DFT results

| formula | case | method | remark | result |
|---|---|---|---|---|
| polar orthorhombic (Pca21) Hf0.5Zr0.5O2 with Al on 6.25% of the cation sites and compensating vacancies on 1.56% of the O sites | (001) film at +1% biaxial strain, one quasi-random Hf15Zr15Al2O63 cell | HSE06 on r2SCAN+rVV10 geometries | not checked against measurements | theoretical bandgap (counting any defect levels) 5.11 eV |
| silicon-doped ZrO2, antipolar orthorhombic phase (Pbca), dopant concentration 6.25% of cation sites | epitaxial constraint: polar phase (001), biaxial strain +3%, orientation of lowest energy for this phase, 1 SQS, Zr30Si2O64 | r2SCAN+rVV10 | not checked against measurements | theoretical bandgap (counting any defect levels) 3.97 eV |
| polar orthorhombic (Pca21) ZrO2 with uncompensated vacancies on 3.12% of the O sites | stress-free, Zr32O62 cell, lowest unconstrained path found for polarization reversal in 32 formula units | HSE06 on r2SCAN+rVV10 geometries | - | theoretical bandgap (at the transition state) 1.99 eV |
| La-doped wurtzite Al0.75Sc0.25N with La on 8.33% of cation sites | (0001) thin film under 0% biaxial strain, one quasirandom Al32Sc12La4N48 supercell | HSE06 on r2SCAN+rVV10 geometries | this method missed its lab check | theoretical bandgap (counting any defect levels) 3.77 eV |